compound; space group; functional; energy of formation [eV/atom]; observed
calcium nickel iron oxide Ca2NiFeO6; No. 148; r2SCAN+U; -1.99; -
intermetallic KAu2Zn3; No. 191; LDA; -0.21; -
yttrium antimonide YSb7; No. 221; PBE; -0.16; -
β-K2SO4-type caesium selenate; -; r2SCAN+rVV10; -1.62; formation enthalpy = -272.34 kcal/mol (298 K)
K2AuAs; Cmme; r2SCAN+rVV10; -0.50; -
TiNbB4; P6/mmm; r2SCAN; -0.96; -
TaNbSe2Cl2; No. 156; optB86b-vdW; -1.16; -
potassium fluoride KF3; No. 166; HSE06; -1.33; -
zirconium niobium sulfide ZrNbS4; No. 10; r2SCAN; -1.44; -
Ga9As7S2Cl2; Pmn21; vdW-DF3-opt2; -0.51; -
K4H3(OH); No. 8; vdW-DF-cx; -0.63; -
rubidium hafnium sulfide Rb2HfS3; No. 63; r2SCAN+rVV10; -1.74; -
intermetallic SrAu5; No. 191; r2SCAN; -0.48; -
tetragonal NiZn; -; r2SCAN; -0.25; -
thorium cobalt silicide ThCoSi; No. 109; PBEsol; -0.72; -
Na4OI2; No. 139; rev-vdW-DF2; -1.34; -